Computed values

Task: estimate the DFT-HSE06 result for Sc6TeO12 [R-3].
Answer: formation energy from the elements -3.22 eV/atom

Task: estimate the r2SCAN-L result for W3Mo [Cmmm] (remark: doubtful: it includes the strain energy of another functional's geometry).
Answer: formation energy from the elements 0.01 eV/atom

Q: What does r2SCAN+D3(BJ) give for BaRaCaSeO6 [F-43m]?
A: The formation energy from the elements is -2.40 eV/atom.

Q: What does DFT-PBEsol give for Ca2AlBiO6 [I4/m]?
A: The formation energy from the elements is -2.32 eV/atom.

Q: What does vdW-DF3-opt2 give for BaGaN [P4/nmm]?
A: The formation energy from the elements is -0.63 eV/atom.

Task: estimate the DFT-PBEsol result for Ca2PdAu [Amm2].
Answer: formation energy from the elements -0.71 eV/atom

Q: What does DFT (LDA) give for Sn3S2Se2Te2 [P3m1]?
A: The formation energy from the elements is -0.26 eV/atom.

Q: What does DFT-PBEsol give for Rb2CaF4 [I4/mmm]?
A: The formation energy from the elements is -3.23 eV/atom.